Relaxed structures from a DFT study of Ni at the (10-13)[1-210] symmetric tilt grain boundary in hcp Ru

They can include metastable forms and reference structures, such as a clean host or a free molecule. Learned potentials proposed many of the starting structures, and made any amorphous part.

A periodic cell (NiRu131), relaxed in r2SCAN with the first 18 atoms held:
132
Lattice="8.1123 0 0 4.0562 8.2173 0 0 0 26.9493" pbc="T T T"
Ru 2.028 3.546 0
Ru 4.732 3.546 0
Ru 7.436 3.546 0
Ru 4.732 7.315 0
Ru 7.436 7.315 0
Ru 10.14 7.315 0
Ru 2.028 1.068 1.256
Ru 4.732 1.068 1.256
Ru 7.436 1.068 1.256
Ru 3.38 5.482 1.331
Ru 6.084 5.482 1.331
Ru 8.788 5.482 1.331
Ru 3.38 5.482 25.618
Ru 6.084 5.482 25.618
Ru 8.788 5.482 25.618
Ru 2.028 1.068 25.694
Ru 4.732 1.068 25.694
Ru 7.436 1.068 25.694
Ru 3.378 3.078 2.326
Ru 6.082 3.08 2.324
Ru 8.786 3.08 2.324
Ru 4.732 7.537 2.62
Ru 7.436 7.537 2.62
Ru 10.14 7.537 2.619
Ru 4.731 5.097 3.576
Ru 7.435 5.098 3.577
Ru 10.139 5.097 3.576
Ru 2.028 1.342 3.841
Ru 4.733 1.341 3.84
Ru 7.437 1.34 3.843
Ru 6.083 7.104 4.821
Ru 8.787 7.104 4.821
Ru 11.491 7.102 4.822
Ru 3.381 3.338 5.001
Ru 6.085 3.337 5.002
Ru 8.789 3.337 5.002
Ru 0.676 0.893 6.035
Ru 3.379 0.89 6.037
Ru 6.083 0.893 6.035
Ru 4.733 5.329 6.229
Ru 7.437 5.325 6.236
Ru 10.141 5.329 6.229
Ru 2.027 2.893 7.249
Ru 4.733 2.893 7.249
Ru 7.436 2.89 7.25
Ru 6.086 7.327 7.446
Ru 8.789 7.327 7.445
Ru 11.494 7.326 7.446
Ru 3.38 4.879 8.478
Ru 6.083 4.885 8.477
Ru 8.79 4.884 8.477
Ru 0.678 1.117 8.661
Ru 3.382 1.119 8.663
Ru 6.085 1.116 8.661
Ru 4.734 6.878 9.638
Ru 7.436 6.881 9.638
Ru 10.138 6.878 9.639
Ru 2.03 3.122 9.898
Ru 4.732 3.122 9.899
Ru 7.437 3.115 9.906
Ru 2.026 0.69 10.87
Ru 4.735 0.689 10.87
Ru 7.437 0.676 10.861
Ru 3.382 5.137 11.151
Ru 8.777 5.149 11.154
Ru 6.099 5.15 11.152
Ru 3.379 2.737 12.142
Ru 6.085 2.743 12.14
Ru 8.787 2.742 12.14
Ru 4.735 7.146 12.224
Ru 7.438 7.13 12.224
Ru 10.141 7.146 12.225
Ru 2.014 0.917 13.475
Ru 4.75 0.917 13.475
Ru 7.437 0.914 13.475
Ru 4.71 4.678 13.475
Ni 7.433 4.68 13.475
Ru 10.157 4.678 13.475
Ru 4.734 7.147 14.725
Ru 7.437 7.131 14.727
Ru 10.139 7.148 14.725
Ru 3.38 2.736 14.808
Ru 6.086 2.742 14.81
Ru 8.787 2.741 14.81
Ru 3.381 5.136 15.799
Ru 6.098 5.15 15.797
Ru 8.777 5.149 15.796
Ru 2.025 0.69 16.08
Ru 4.735 0.689 16.08
Ru 7.437 0.676 16.089
Ru 7.437 3.115 17.044
Ru 2.029 3.123 17.051
Ru 4.732 3.122 17.051
Ru 4.734 6.877 17.311
Ru 7.436 6.88 17.312
Ru 10.138 6.877 17.311
Ru 0.676 1.117 18.289
Ru 3.381 1.119 18.287
Ru 6.085 1.117 18.289
Ru 3.38 4.879 18.472
Ru 6.082 4.884 18.473
Ru 8.789 4.884 18.474
Ru 6.085 7.328 19.503
Ru 8.789 7.327 19.503
Ru 11.493 7.326 19.503
Ru 2.027 2.893 19.701
Ru 4.733 2.892 19.701
Ru 7.436 2.889 19.7
Ru 4.732 5.33 20.721
Ru 7.436 5.326 20.714
Ru 10.141 5.33 20.72
Ru 0.676 0.893 20.915
Ru 3.38 0.889 20.914
Ru 6.083 0.893 20.916
Ru 3.381 3.339 21.948
Ru 6.085 3.338 21.947
Ru 8.789 3.338 21.947
Ru 6.084 7.104 22.129
Ru 8.788 7.104 22.129
Ru 11.492 7.102 22.128
Ru 2.028 1.342 23.109
Ru 4.733 1.342 23.11
Ru 7.437 1.341 23.107
Ru 4.732 5.098 23.374
Ru 7.436 5.098 23.373
Ru 10.14 5.098 23.374
Ru 4.732 7.538 24.33
Ru 7.436 7.537 24.33
Ru 10.14 7.538 24.33
Ru 3.378 3.079 24.624
Ru 6.083 3.08 24.626
Ru 8.787 3.08 24.626

A slab (NiRu131, net moment 0.2 μB), relaxed in r2SCAN with the first 18 atoms held:
132
Lattice="8.1123 0 0 4.0562 8.2173 0 0 0 38.53" pbc="T T F"
Ru 3.381 5.483 18.54
Ru 6.085 5.483 18.54
Ru 8.789 5.483 18.54
Ru 2.029 1.065 18.611
Ru 4.733 1.065 18.611
Ru 7.437 1.065 18.611
Ru 2.029 3.547 19.868
Ru 4.733 3.547 19.868
Ru 7.437 3.547 19.868
Ru 4.733 7.319 19.875
Ru 7.437 7.319 19.875
Ru 10.141 7.319 19.875
Ru 2.029 1.07 21.126
Ru 4.733 1.07 21.126
Ru 7.437 1.07 21.126
Ru 3.381 5.483 21.204
Ru 6.085 5.483 21.204
Ru 8.789 5.483 21.204
Ru 2.032 0.895 6.492
Ru 4.736 0.895 6.492
Ru 7.44 0.895 6.493
Ru 4.734 4.676 6.701
Ru 7.438 4.676 6.7
Ru 10.143 4.676 6.701
Ru 4.735 7.172 7.528
Ru 7.439 7.174 7.529
Ru 10.143 7.172 7.528
Ru 3.384 2.719 7.717
Ru 6.088 2.719 7.718
Ru 8.792 2.719 7.718
Ru 3.383 5.124 8.793
Ru 6.087 5.124 8.793
Ru 8.791 5.124 8.793
Ru 2.03 0.652 8.985
Ru 4.735 0.652 8.985
Ru 7.439 0.652 8.986
Ru 2.03 3.119 9.994
Ru 4.734 3.119 9.994
Ru 7.438 3.119 9.994
Ru 4.734 6.898 10.19
Ru 7.438 6.898 10.19
Ru 10.143 6.898 10.19
Ru 0.678 1.119 11.207
Ru 3.382 1.119 11.207
Ru 6.086 1.118 11.207
Ru 3.381 4.875 11.406
Ru 6.086 4.875 11.406
Ru 8.79 4.875 11.406
Ru 6.086 7.314 12.406
Ru 8.79 7.314 12.406
Ru 11.494 7.314 12.406
Ru 2.029 2.89 12.632
Ru 4.733 2.89 12.632
Ru 7.437 2.89 12.632
Ru 4.734 5.337 13.649
Ru 7.438 5.337 13.649
Ru 10.142 5.337 13.649
Ru 0.677 0.89 13.834
Ru 3.382 0.89 13.834
Ru 6.086 0.89 13.834
Ru 3.382 3.334 14.869
Ru 6.086 3.334 14.869
Ru 8.79 3.334 14.869
Ru 6.085 7.103 15.046
Ru 8.789 7.103 15.046
Ru 11.493 7.103 15.046
Ru 2.029 1.336 16.024
Ru 4.734 1.336 16.024
Ru 7.438 1.336 16.024
Ru 4.733 5.095 16.297
Ru 7.437 5.095 16.297
Ru 10.141 5.094 16.297
Ru 4.733 7.535 17.25
Ru 7.437 7.535 17.25
Ru 10.141 7.535 17.25
Ru 3.38 3.081 17.549
Ru 6.084 3.081 17.55
Ru 8.788 3.081 17.549
Ru 3.379 3.08 22.199
Ru 6.084 3.08 22.199
Ru 8.788 3.079 22.2
Ru 4.733 7.538 22.492
Ru 7.437 7.539 22.491
Ru 10.141 7.539 22.491
Ru 4.733 5.104 23.445
Ru 7.438 5.106 23.443
Ru 10.14 5.105 23.443
Ru 2.03 1.346 23.711
Ru 4.733 1.349 23.707
Ru 7.436 1.346 23.711
Ru 6.086 7.11 24.686
Ru 8.789 7.106 24.694
Ru 11.493 7.11 24.686
Ru 3.381 3.345 24.869
Ru 6.086 3.345 24.869
Ru 8.79 3.342 24.874
Ru 0.677 0.886 25.908
Ru 3.38 0.89 25.907
Ru 6.085 0.89 25.906
Ru 4.734 5.324 26.103
Ru 7.439 5.326 26.106
Ru 10.141 5.326 26.106
Ru 2.028 2.885 27.111
Ru 4.733 2.88 27.118
Ru 7.438 2.885 27.111
Ru 6.086 7.329 27.328
Ru 8.79 7.334 27.327
Ru 11.494 7.329 27.328
Ru 3.381 4.897 28.329
Ru 6.087 4.897 28.329
Ru 8.79 4.893 28.342
Ru 0.677 1.121 28.539
Ru 3.379 1.117 28.539
Ru 6.088 1.118 28.539
Ru 4.734 6.863 29.539
Ru 7.432 6.881 29.553
Ru 10.149 6.882 29.552
Ru 2.02 3.139 29.725
Ru 4.734 3.127 29.722
Ru 7.45 3.139 29.725
Ru 2.03 0.713 30.797
Ru 4.735 0.721 30.806
Ru 7.438 0.712 30.795
Ru 3.379 5.167 30.99
Ru 6.087 5.167 30.991
Ru 8.791 5.179 30.964
Ni 8.788 2.644 31.736
Ru 3.378 2.672 31.81
Ru 6.091 2.672 31.809
Ru 4.736 7.116 32.024
Ru 7.435 7.107 32.043
Ru 10.148 7.106 32.042

A slab (NiRu132, net moment 0.6 μB), relaxed in r2SCAN with the first 18 atoms held:
133
Lattice="8.1123 0 0 4.0562 8.2173 0 0 0 38.53" pbc="T T F"
Ru 3.381 5.483 18.54
Ru 6.085 5.483 18.54
Ru 8.789 5.483 18.54
Ru 2.029 1.065 18.611
Ru 4.733 1.065 18.611
Ru 7.437 1.065 18.611
Ru 2.029 3.547 19.868
Ru 4.733 3.547 19.868
Ru 7.437 3.547 19.868
Ru 4.733 7.319 19.875
Ru 7.437 7.319 19.875
Ru 10.141 7.319 19.875
Ru 2.029 1.07 21.126
Ru 4.733 1.07 21.126
Ru 7.437 1.07 21.126
Ru 3.381 5.483 21.204
Ru 6.085 5.483 21.204
Ru 8.789 5.483 21.204
Ni 8.79 6.592 5.628
Ru 2.026 0.895 6.48
Ru 4.735 0.864 6.482
Ru 7.444 0.895 6.48
Ru 4.735 4.665 6.7
Ru 7.45 4.702 6.683
Ru 10.13 4.701 6.683
Ru 4.734 7.178 7.541
Ru 7.408 7.164 7.535
Ru 10.172 7.163 7.536
Ru 3.384 2.715 7.708
Ru 6.086 2.714 7.709
Ru 8.791 2.712 7.702
Ru 3.385 5.116 8.792
Ru 6.083 5.115 8.793
Ru 8.791 5.115 8.794
Ru 2.021 0.662 8.986
Ru 4.734 0.651 8.985
Ru 7.447 0.662 8.986
Ru 2.031 3.124 9.992
Ru 4.733 3.115 9.987
Ru 7.436 3.124 9.992
Ru 4.734 6.901 10.199
Ru 7.434 6.894 10.191
Ru 10.146 6.894 10.192
Ru 0.678 1.117 11.208
Ru 3.381 1.115 11.204
Ru 6.087 1.115 11.204
Ru 3.382 4.873 11.406
Ru 6.085 4.872 11.406
Ru 8.789 4.874 11.405
Ru 6.087 7.313 12.405
Ru 8.79 7.318 12.411
Ru 11.493 7.313 12.405
Ru 2.029 2.89 12.63
Ru 4.733 2.89 12.632
Ru 7.437 2.89 12.63
Ru 4.733 5.336 13.649
Ru 7.438 5.337 13.649
Ru 10.142 5.337 13.649
Ru 0.677 0.889 13.835
Ru 3.381 0.89 13.833
Ru 6.086 0.89 13.833
Ru 3.381 3.333 14.867
Ru 6.086 3.333 14.867
Ru 8.79 3.333 14.869
Ru 6.084 7.102 15.047
Ru 8.789 7.102 15.047
Ru 11.493 7.102 15.047
Ru 2.029 1.336 16.025
Ru 4.733 1.336 16.023
Ru 7.438 1.336 16.024
Ru 4.733 5.096 16.297
Ru 7.437 5.094 16.297
Ru 10.141 5.094 16.297
Ru 4.733 7.536 17.251
Ru 7.437 7.536 17.25
Ru 10.141 7.536 17.25
Ru 3.38 3.081 17.549
Ru 6.084 3.081 17.549
Ru 8.788 3.081 17.549
Ru 3.379 3.079 22.199
Ru 6.083 3.079 22.199
Ru 8.788 3.079 22.199
Ru 4.733 7.538 22.492
Ru 7.437 7.538 22.492
Ru 10.141 7.538 22.492
Ru 4.733 5.104 23.445
Ru 7.437 5.104 23.445
Ru 10.141 5.104 23.445
Ru 2.029 1.346 23.71
Ru 4.733 1.346 23.71
Ru 7.437 1.346 23.71
Ru 6.085 7.109 24.688
Ru 8.789 7.109 24.688
Ru 11.494 7.109 24.688
Ru 3.381 3.345 24.869
Ru 6.085 3.345 24.869
Ru 8.79 3.345 24.869
Ru 0.676 0.888 25.908
Ru 3.381 0.888 25.908
Ru 6.085 0.888 25.908
Ru 4.733 5.324 26.107
Ru 7.438 5.324 26.107
Ru 10.142 5.324 26.107
Ru 2.029 2.882 27.115
Ru 4.733 2.882 27.115
Ru 7.437 2.882 27.115
Ru 6.086 7.331 27.326
Ru 8.79 7.332 27.326
Ru 11.494 7.331 27.326
Ru 3.382 4.897 28.336
Ru 6.086 4.897 28.336
Ru 8.79 4.897 28.337
Ru 0.677 1.12 28.538
Ru 3.381 1.12 28.539
Ru 6.085 1.12 28.539
Ru 4.734 6.872 29.542
Ru 7.438 6.872 29.542
Ru 10.142 6.872 29.542
Ru 2.029 3.127 29.729
Ru 4.734 3.127 29.729
Ru 7.438 3.127 29.729
Ru 2.031 0.723 30.81
Ru 4.735 0.724 30.81
Ru 7.439 0.723 30.81
Ru 3.382 5.176 30.996
Ru 6.086 5.176 30.996
Ru 8.79 5.177 30.996
Ru 3.382 2.683 31.824
Ru 6.085 2.683 31.824
Ru 8.79 2.682 31.824
Ru 4.735 7.115 32.035
Ru 7.439 7.115 32.036
Ru 10.143 7.115 32.036

A slab (NiRu131, net moment 0.5 μB), relaxed in r2SCAN with the first 18 atoms held:
132
Lattice="8.1123 0 0 4.0562 8.2173 0 0 0 38.53" pbc="T T F"
Ru 3.381 5.483 18.54
Ru 6.085 5.483 18.54
Ru 8.789 5.483 18.54
Ru 2.029 1.065 18.611
Ru 4.733 1.065 18.611
Ru 7.437 1.065 18.611
Ru 2.029 3.547 19.868
Ru 4.733 3.547 19.868
Ru 7.437 3.547 19.868
Ru 4.733 7.319 19.875
Ru 7.437 7.319 19.875
Ru 10.141 7.319 19.875
Ru 2.029 1.07 21.126
Ru 4.733 1.07 21.126
Ru 7.437 1.07 21.126
Ru 3.381 5.483 21.204
Ru 6.085 5.483 21.204
Ru 8.789 5.483 21.204
Ru 2.032 0.894 6.493
Ru 4.736 0.894 6.493
Ru 7.44 0.894 6.493
Ru 4.734 4.674 6.701
Ru 7.438 4.676 6.701
Ru 10.141 4.676 6.701
Ru 4.734 7.173 7.529
Ru 7.438 7.171 7.529
Ru 10.142 7.171 7.529
Ru 3.383 2.718 7.718
Ru 6.088 2.718 7.718
Ru 8.791 2.718 7.718
Ru 3.382 5.123 8.793
Ru 6.086 5.123 8.793
Ru 8.79 5.123 8.793
Ru 2.03 0.652 8.986
Ru 4.734 0.651 8.986
Ru 7.438 0.652 8.986
Ru 2.029 3.119 9.995
Ru 4.733 3.119 9.995
Ru 7.437 3.119 9.995
Ru 4.734 6.897 10.19
Ru 7.438 6.897 10.191
Ru 10.142 6.897 10.191
Ru 0.678 1.118 11.207
Ru 3.382 1.118 11.207
Ru 6.086 1.118 11.207
Ru 3.381 4.874 11.406
Ru 6.085 4.874 11.406
Ru 8.789 4.874 11.407
Ru 6.086 7.313 12.406
Ru 8.79 7.313 12.406
Ru 11.494 7.314 12.406
Ru 2.029 2.89 12.632
Ru 4.733 2.89 12.632
Ru 7.437 2.89 12.632
Ru 4.734 5.336 13.649
Ru 7.438 5.336 13.649
Ru 10.142 5.336 13.649
Ru 0.677 0.889 13.834
Ru 3.381 0.889 13.834
Ru 6.085 0.889 13.834
Ru 3.381 3.334 14.869
Ru 6.085 3.334 14.869
Ru 8.79 3.334 14.869
Ru 6.084 7.102 15.046
Ru 8.788 7.102 15.046
Ru 11.493 7.103 15.046
Ru 2.029 1.336 16.025
Ru 4.733 1.336 16.025
Ru 7.437 1.336 16.024
Ru 4.732 5.095 16.297
Ru 7.437 5.095 16.297
Ru 10.141 5.094 16.297
Ru 4.733 7.535 17.25
Ru 7.437 7.535 17.25
Ru 10.141 7.535 17.25
Ru 3.38 3.081 17.549
Ru 6.084 3.081 17.549
Ru 8.788 3.081 17.549
Ru 3.38 3.08 22.195
Ru 6.084 3.079 22.199
Ru 8.788 3.078 22.199
Ru 4.733 7.539 22.492
Ru 7.437 7.538 22.492
Ru 10.141 7.539 22.492
Ru 4.733 5.104 23.444
Ru 7.437 5.104 23.444
Ru 10.141 5.104 23.444
Ru 2.029 1.348 23.708
Ru 4.733 1.348 23.709
Ru 7.437 1.345 23.712
Ru 6.086 7.11 24.687
Ru 8.788 7.109 24.687
Ru 11.493 7.111 24.688
Ru 3.381 3.343 24.872
Ru 6.085 3.346 24.866
Ru 8.79 3.346 24.866
Ru 0.677 0.885 25.911
Ru 3.381 0.892 25.907
Ru 6.084 0.885 25.911
Ru 4.735 5.325 26.104
Ru 7.438 5.322 26.106
Ru 10.141 5.325 26.104
Ru 2.028 2.884 27.116
Ru 4.733 2.884 27.117
Ru 7.437 2.879 27.111
Ru 6.088 7.329 27.323
Ru 8.788 7.329 27.323
Ru 11.494 7.329 27.326
Ru 3.382 4.898 28.337
Ru 6.088 4.893 28.338
Ru 8.787 4.893 28.338
Ru 0.676 1.118 28.538
Ru 3.381 1.12 28.544
Ru 6.087 1.119 28.538
Ru 4.742 6.869 29.527
Ru 7.438 6.905 29.541
Ru 10.133 6.869 29.527
Ru 2.019 3.137 29.733
Ru 4.745 3.136 29.734
Ru 7.438 3.114 29.735
Ru 2.051 0.731 30.787
Ru 4.715 0.731 30.788
Ru 7.439 0.722 30.81
Ru 3.381 5.183 30.996
Ru 6.088 5.157 30.978
Ru 8.787 5.156 30.978
Ru 3.381 2.694 31.82
Ru 6.093 2.676 31.834
Ru 8.783 2.675 31.834
Ru 4.743 7.114 32.01
Ni 7.439 7.104 31.971
Ru 10.136 7.116 32.01
